{"formula": "alpha-aluminum oxide", "case": "Ta_i, lowest-energy configuration for each charge state", "xc": "DD-r2SCAN", "remark": "the same atoms are lower as another defect; a doubtful state; the supercell may bias an open shell's anisotropy; not checked against measurements", "lowest diagonal component of the elastic dipole tensor in its principal axes, for charge state +4 and a Fermi level at the valence band edge (positive if it swells the crystal) [eV]": 27.5, "median eigenvalue of P_ij for q = +4 and E_F = E_v (positive = lattice expansion) [eV]": 27.5, "elastic dipole tensor, max. principal value (q = +4, E_F at VBM, > 0 for expansion) [eV]": 70.1}